{"compound": "NaCuCrS₃", "space_group": "P2₁/m", "method": "r²SCAN", "sodium electric field gradient (Vzz) [×10²¹ V/m²]": 0.33, "ηQ(Na)": 0.54, "Na quadrupolar coupling constant CQ (absolute value) [MHz]": 0.827, "highest zero-field quadrupole resonance frequency of the Na nuclei [MHz]": 0.433, "copper electric field gradient (Vzz) [×10²¹ V/m²]": 4.10, "ηQ(Cu)": 0.63}
{"compound": "Tl2PaCl6", "space_group": "P21/c", "method": "r2SCAN+rVV10", "thallium electric field gradient (Vzz) [×10²¹ V/m²]": -3.19, "ηQ(Tl)": 0.74}
{"compound": "Ni₂Zn", "space_group": "Pnma", "method": "r²SCAN", "zinc electric field gradient (Vzz) [×10²¹ V/m²]": -1.34, "ηQ(Zn)": 0.48, "Zn quadrupolar coupling constant CQ (absolute value) [MHz]": 3.96, "highest zero-field quadrupole resonance frequency of the Zn nuclei [MHz]": 1.14}
{"compound": "CrAgAl2", "space_group": "P4/mmm", "method": "r²SCAN", "aluminum electric field gradient (Vzz) [×10²¹ V/m²]": 0.73, "ηQ(Al)": 0.00, "Al quadrupolar coupling constant CQ (absolute value) [MHz]": 2.60, "highest zero-field quadrupole resonance frequency of the Al nuclei [MHz]": 0.780}
{"compound": "C₁₂H₂₄MnN₁₀O₁₀", "space_group": "P1̄", "method": "r2SCAN+rVV10", "manganese electric field gradient (Vzz) [×10²¹ V/m²]": 2.54, "ηQ(Mn)": 0.88, "Mn quadrupolar coupling constant CQ (absolute value) [MHz]": 20.2, "highest zero-field quadrupole resonance frequency of the Mn nuclei [MHz]": 5.46}
{"compound": "Y3VCo8", "space_group": "R3m", "method": "r²SCAN", "vanadium electric field gradient (Vzz) [×10²¹ V/m²]": -5.37, "ηQ(V)": 0.00, "V quadrupolar coupling constant CQ (absolute value) [MHz]": 6.75, "highest zero-field quadrupole resonance frequency of the V nuclei [MHz]": 1.45}
{"compound": "PdTeI2", "space_group": "P-1", "method": "r2SCAN+rVV10", "tellurium electric field gradient (Vzz) [×10²¹ V/m²]": 43.5, "ηQ(Te)": 0.52}
{"compound": "Pd₆AlSb₂", "space_group": "P6̄2m", "method": "r²SCAN", "aluminum electric field gradient (Vzz) [×10²¹ V/m²]": -0.34, "ηQ(Al)": 0.00, "Al quadrupolar coupling constant CQ (absolute value) [MHz]": 1.20, "highest zero-field quadrupole resonance frequency of the Al nuclei [MHz]": 0.359, "antimony electric field gradient (Vzz) [×10²¹ V/m²]": 13.7, "ηQ(Sb)": 0.00}